Calculated properties

* V₄CrCo in P4/mmm, #123, (110) slab, 6.1 Å film: DFT-PBEsol specific surface energy 3.00 J/m2
* CeTiGe in I4/mmm, (100) surface, 6.0 Å film: DFT-PBEsol DOS within ~0.2 eV of EF 2.811 states/eV per atom, DOS spin polarization near EF 51.39 %, maximum site-projected spin moment 0.954 Bohr magnetons
* Cu₂InSeS₂ in Cc, #9, (010) slab, 5.8 Å film: DFT-r2SCAN workfunction 5.73 eV
* CaZrIr₄Si₄ in P4/mmm, #123: DFT-r2SCAN DOS within ~0.4 eV of EF 0.282 states/eV per atom
* CaNiCuSi₂ in I4̄m2, #119: DFT-r2SCAN lattice parameter a 4.010 Å, length of lattice vector c 9.675 Å
* chalcopyrite MgSiP₂, Re_Si center, 1 in 8: GW (G0W0@r2SCAN) calculated energy of the lowest unoccupied state relative to the highest occupied state 0.558 eV
* PtIn₂ in Fm3̄m, #225, Na_In center, 1 in 16: rev-vdW-DF2 DOS within ~0.4 eV of EF 0.396 states/eV per atom
* UIrSn in P6̄2m, #189, (101̄0) slab, 6.3 Å film: DFT-HSE06 calculated energy gap 0.00 eV
* CsKZn₂As₂ in P3̄m1, #164, (112̄0) slab, 4.2 Å film: DFT-HSE06 mean nearest-neighbour distance 2.704 Å, z_max − z_min of the slab's atomic positions 5.070 Å, minimum distance between any two atoms 2.318 Å
* Tl₄ZrTe₄ in C2/m, #12, (110) slab, 12.1 Å film: r2SCAN+rVV10 CBM depth below vacuum 3.71 eV
* B1 PuSb, (001) slab, 6.1 Å film: PBEsol+SOC specific surface energy 0.75 J/m2
* LuCuIn in P31m, #157: r2SCAN-L DOS within ~0.4 eV of EF 0.395 states/eV per atom
* BiSb₃S₂Se₂Te₂ in Pm, #6: PET-OMat-S+D3(BJ) (machine-learned potential) compression modulus 32 GPa
* RbMgBi in P4/nmm, #129, (100) slab, 7.4 Å film: DFT-r2SCAN IP 3.49 eV
* BaAg3In in I4mm: PET-OMat-S (machine-learned potential) average volume per atom 27.1 Å³ per atom
* LiScIrSb in F4̄3m, #216, (110) slab, 6.8 Å film: DFT-HSE06 (remark: doubtful) workfunction 2.51 eV